First-principles data

GaRbP in C2/m, no. 12 by SCAN => calculated band gap 0.71 eV
AlB4NP4 in R3m, no. 160, P = 5 GPa by r2SCAN => calculated band gap 0.00 eV
fluorine in I4/m, no. 87, P = 4 GPa by vdW-DF-cx => calculated band gap 2.18 eV
CsYO2 in P63/mmc, no. 194 by RS-DDH => calculated band gap 3.11 eV